Calculated properties

* In5Al2Sb7 in #8, Cd incorporated on the In sublattice (site 1 of 5), 1-in-15 replacement: r²SCAN+D3(BJ) energy of substitution 0.64 eV
* ordered GaP0.25As0.75 in #115, neutral Ga-on-As antisite (site 2 of 2), relative to the pure elements, supercell of 32 atoms: DFT-HSE06 (remark: doubtful: it includes the strain energy of another functional's geometry) defect formation energy 2.53 eV
* Fr2NbSeBr5 in #107, neutral Br-on-Nb antisite, 36-atom supercell: DFT-HSE06 (remark: doubtful) calculated widest band gap in the vicinity of the Fermi level 1.172 eV
* La3Ag2Ga4 in C2/m, (010) surface, 9.2 Å film: SOGGA calculated energy band gap 0.00 eV